Computed values

We ran PBEsol on SnGe7 (space group R3) and found that its density of states within about 0.4 eV of the Fermi level is 0.265 states/eV per atom.

We ran PBEsol on Fe replacing Mo in V3Mo3Sb2 (space group No. 155) (1 of 12 replaced) and found that its density of states within about 0.4 eV of the Fermi level is 0.672 states/eV per atom, its spin polarisation near the Fermi level is 2.30 % and its largest spin moment on one atom is 1.624 μB.

We ran r2SCAN+rVV10 on a neutral W-on-Co antisite (next to 4 Al, 4 Co and 4 W) in TiWCo3Al3 (space group No. 115) (32 atoms/cell) and found that its density of states within about 0.4 eV of the Fermi level is 0.573 states/eV per atom, its spin polarisation near the Fermi level is -26.38 %, its net spin moment of the cell is 21.16 μB and its largest spin moment on one atom is 1.821 μB.

We ran HSE06 on Sc substituting for Hf in HfRhPtAl (space group I-4m2) (1 in 8) and found that its density of states within about 0.4 eV of the Fermi level is 0.205 states/eV per atom.

When Sc replacing Mo in Cr3Si-type Mo3Sn (1 of 24 replaced) is calculated with HSE06, the density of states within about 0.4 eV of the Fermi level is 0.441 states/eV per atom.

When Mg14MnBi (space group No. 187) is calculated with HSE06, the density of states within about 0.4 eV of the Fermi level is 0.380 states/eV per atom, the spin polarisation near the Fermi level is -13.49 % and the largest spin moment on one atom is 4.648 μB.

When Hg substituting for Al in NiAs-type AlP (space group P63/mmc) (1 in 18) is calculated with PBEsol, the density of states within about 0.4 eV of the Fermi level is 0.246 states/eV per atom.

When a neutral H interstitial in BaAu2GaAl (space group No. 119) (25 atoms/cell) is calculated with HSE03, the density of states within about 0.4 eV of the Fermi level is 0.430 states/eV per atom.

We ran vdW-DF on Ta14WMo (space group P4/mmm) and found that its density of states within about 0.4 eV of the Fermi level is 1.211 states/eV per atom.

When a neutral Sn self-interstitial in Mg4GaSn3 (space group No. 123) (32 atoms/cell) is calculated with r²SCAN (remark: doubtful), the density of states within about 0.4 eV of the Fermi level is 0.406 states/eV per atom.

We ran HISS on CaY3Ni8 (space group Cm) and found that its density of states within about 0.4 eV of the Fermi level is 0.437 states/eV per atom.

When In replacing Ga in CuGa4Al (space group No. 140) (6.25% In doping) is calculated with PBEsol, the density of states within about 0.4 eV of the Fermi level is 0.315 states/eV per atom.

We ran LDA on Ti replacing Zr (site 1 of 2) in Zr3Ir2NiZnAl2 (space group No. 8) (1 of 9 replaced) and found that its density of states within about 0.4 eV of the Fermi level is 0.585 states/eV per atom.

We ran r²SCAN on a neutral vanadium-on-Pt antisite (site 1 of 2) in VWPt6 (space group No. 187) (24 atoms/cell) and found that its density of states within about 0.4 eV of the Fermi level is 0.787 states/eV per atom.

We ran BEEF-vdW on TaRuCo2 (space group No. 139) and found that its density of states within about 0.4 eV of the Fermi level is 1.079 states/eV per atom.

When Ag replacing Pt (next to 1 Au, 10 Pt and 1 Sn) in Pt4AuSn (space group No. 11) (1 of 16 replaced) is calculated with r²SCAN, the density of states within about 0.4 eV of the Fermi level is 0.451 states/eV per atom.

When Sc3RuCo2Sn3 (space group P-62m) is calculated with HSE06 (remark: doubtful: the run may have ended in a false, metastable or unconverged electronic or spin state), the density of states within about 0.4 eV of the Fermi level is 0.428 states/eV per atom, the spin polarisation near the Fermi level is -43.48 % and the largest spin moment on one atom is 1.698 μB.

We ran PBEsol on a neutral C vacancy (next to 1 Hf and 5 Ti) in HfTi4C5 (space group I4/m) (40-atom cell) and found that its density of states within about 0.4 eV of the Fermi level is 0.199 states/eV per atom.

We ran optB86b-vdW on HfFe6Ge4Si2 (space group No. 191) (remark: doubtful) and found that its density of states within about 0.4 eV of the Fermi level is 0.914 states/eV per atom and its largest spin moment on one atom is 1.327 μB.

When Pb substituting for Bi in Pt2BiSe3 (space group R-3m) (1 in 4) is calculated with rVV10, the density of states within about 0.4 eV of the Fermi level is 0.452 states/eV per atom.

When Si4CGe3 (space group No. 115) is calculated with HSE06, the density of states within about 0.4 eV of the Fermi level is 0.030 states/eV per atom.

When Ge replacing Ga (next to 6 Ga, 3 Rh, 4 Ru and 1 Sc) in ScRu2RhGa4 (space group No. 166) (1 of 16 replaced) is calculated with r²SCAN, the density of states within about 0.4 eV of the Fermi level is 0.311 states/eV per atom.

When a neutral Ge vacancy (site 2 of 4) in SnSi5C2Ge4 (space group No. 1) (24 atoms/cell) is calculated with LDA, the density of states within about 0.4 eV of the Fermi level is 0.223 states/eV per atom.

We ran r2SCAN-L on a neutral Mo-on-N antisite in ZrMo3C2N2 (space group No. 12) (32 atoms/cell) and found that its density of states within about 0.4 eV of the Fermi level is 0.342 states/eV per atom.